LAK on r2SCAN geometries predicts that an In atom (bonded to 5 O at 2.09 to 2.22 Å) (the lower in coupling of 2 such) in amorphous In-Zn mixed oxide with a molar In-to-Zn ratio of 5:1 (pristine structure from quench run 6) (remark: such values missed their lab check, which had only other elements; a learned potential made the glass) has a quadrupole coupling C_Q of ¹¹⁵In of 129 MHz. HSE06 on r2SCAN geometries gives an In atom (bonded to 6 O; 3.90 Å from the defect) at an O vacancy (charge 0; the missing O was bonded to 2 In and 1 Ga; nearest metals Ga at 1.5 Å, In at 1.6 Å, In at 2.3 Å, In at 3.2 Å and In at 3.5 Å) in a-In–Ga–Zn–O with cation ratio In:Ga:Zn = 10:1:1 (remark: such values missed their lab check, which had only other elements; a learned potential made the glass) a quadrupole coupling C_Q of ¹¹⁵In of -179 MHz. HSE06 on r2SCAN geometries predicts that an In atom (with a share of the trapped electrons; neighbours O at 2.14, 2.20, 2.21, 2.24 and 2.65 Å; nearest metal In at 2.67 Å; 5.9 Å from the defect) at interstitial H (charge -1; as a hydroxyl; nearest metals Ga at 2.4 Å, Zn at 2.4 Å, In at 2.5 Å, In at 2.8 Å and Ga at 3.3 Å) in amorphous InGaZnO4 cooled from the melt at 3 K/ps (remark: such values missed their lab check, which had only other elements; a learned potential made the glass; it may ionize in a larger cell; metals trap two of the electrons, and in HSE06 such forms are almost never as stable as charge +1; includes a lasting rearrangement of the glass; the sign means little, as η is near 1) has a quadrupole coupling C_Q of ¹¹⁵In of -177 MHz and a field-gradient asymmetry η of 0.83. HSE06 on r2SCAN geometries gives an In atom (bonded to 5 O; to 6 O without the defect; 2.66 Å from the defect) at an O vacancy (charge +2; the missing O was bonded to 2 In and 1 Zn; nearest metals Zn at 2.4 Å, Zn at 2.6 Å, In at 2.7 Å, In at 3.0 Å and In at 3.1 Å) in amorphous In-Ga-Zn oxide (In:Ga:Zn = 2:1:3) (remark: such values missed their lab check, which had only other elements; a learned potential made the glass) a quadrupole coupling C_Q of ¹¹⁵In of 322 MHz. r2SCAN meta-GGA predicts that an In atom (bonded to 4 O and 1 H; to 5 O without the defect; 2.03 Å from the defect) at an O vacancy holding two H (charge +2; as one H on metal and a hydroxyl; the missing O was bonded to 2 In and 1 Zn; nearest metals Zn at 1.9 Å, In at 2.0 Å, In at 2.0 Å, In at 3.2 Å and Zn at 3.9 Å) in amorphous In-Zn oxide (In:Zn = 1:2) (remark: such values missed their lab check, which had only other elements; a learned potential made the glass) has a quadrupole coupling C_Q of ¹¹⁵In of -159 MHz and a field-gradient asymmetry η of 0.66. LAK on r2SCAN geometries predicts that an In atom (bonded to 5 O; 3.96 Å from the defect) at an O vacancy (charge 0; the missing O was bonded to 1 In, 1 Ga and 2 Zn; nearest metals Ga at 1.4 Å, Zn at 1.6 Å, Zn at 1.7 Å, In at 2.7 Å and Zn at 3.3 Å) in a-In–Ga–Zn–O with cation ratio In:Ga:Zn = 5:1:6 (remark: such values missed their lab check, which had only other elements; a learned potential made the glass) has a quadrupole coupling C_Q of ¹¹⁵In of -260 MHz. r2SCAN with semicore states predicts that an In atom (bonded to 5 O at 2.05 to 2.34 Å) in a-In–Ga–Zn–O with cation ratio In:Ga:Zn = 1:3:2 (pristine structure from quench run 6) (remark: such values missed their lab check, which had only other elements; a learned potential made the glass) has a quadrupole coupling C_Q of ¹¹⁵In of -265 MHz. LAK on r2SCAN geometries gives an In atom (bonded to 6 O; 3.90 Å from the defect) at interstitial H (charge -1; as H on metal; nearest metals In at 1.8 Å, Ga at 1.9 Å, In at 2.5 Å, Zn at 2.6 Å and In at 3.2 Å) in a-In–Ga–Zn–O with cation ratio In:Ga:Zn = 2:3:1 (remark: such values missed their lab check, which had only other elements; a learned potential made the glass; usually not the lowest form at this charge) a quadrupole coupling C_Q of ¹¹⁵In of 192 MHz. HSE06 on r2SCAN geometries gives an In atom (bonded to 5 O; 3.74 Å from the defect) at an O vacancy (charge 0; the missing O was bonded to 3 In and 1 Zn; nearest metals In at 1.6 Å, Zn at 1.8 Å, In at 2.0 Å, In at 2.9 Å and In at 3.7 Å) in amorphous In-Zn mixed oxide with a molar In-to-Zn ratio of 2:1 (remark: such values missed their lab check, which had only other elements; a learned potential made the glass; includes a lasting rearrangement of the glass; the sign means little, as η is near 1) a quadrupole coupling C_Q of ¹¹⁵In of -214 MHz. HSE06 on r2SCAN geometries predicts that an In atom (bonded to 5 O; 3.09 Å from the defect) at interstitial H (charge -1; as H on metal; nearest metals Ga at 1.6 Å, Zn at 1.8 Å, Ga at 2.8 Å, Ga at 2.9 Å and In at 3.1 Å) in a-In–Ga–Zn–O with cation ratio In:Ga:Zn = 1:4:1 (remark: such values missed their lab check, which had only other elements; a learned potential made the glass; usually not the lowest form at this charge; includes a lasting rearrangement of the glass; the sign means little, as η is near 1) has a quadrupole coupling C_Q of ¹¹⁵In of -138 MHz. HSE06 on r2SCAN geometries predicts that an In atom (bonded to 5 O; 3.99 Å from the defect) at an O vacancy with one H 3.6 Å away (charge -1; as H on metal; the missing O was bonded to 2 In, 1 Ga and 1 Zn; the metals nearest to the vacant site are Zn at 1.8 Å, In at 1.8 Å, Zn at 2.5 Å, In at 2.7 Å and In at 3.5 Å) in a-In–Ga–Zn–O with cation ratio In:Ga:Zn = 4:1:1 (remark: such values missed their lab check, which had only other elements; a learned potential made the glass; it may ionize in a larger cell; metals trap two of the electrons, and in HSE06 such forms are almost never as stable as charge +1) has a quadrupole coupling C_Q of ¹¹⁵In of -273 MHz. HSE06 on r2SCAN geometries predicts that an In atom (with a share of the trapped electrons; neighbours O at 2.06, 2.09 and 2.13 Å; nearest metal Zn at 2.72 Å; 1.82 Å from the defect) at an O vacancy holding one H (charge -1; as H on metal; the missing O was bonded to 1 In and 2 Zn; nearest metals Zn at 1.6 Å, Zn at 1.8 Å, In at 1.8 Å, Zn at 2.8 Å and In at 2.9 Å) in a-In–Ga–Zn–O with cation ratio In:Ga:Zn = 1:1:4 (remark: such values missed their lab check, which had only other elements; a learned potential made the glass; metals trap two of the electrons, and in HSE06 such forms are almost never as stable as charge +1) has a quadrupole coupling C_Q of ¹¹⁵In of -195 MHz and a field-gradient asymmetry η of 0.71.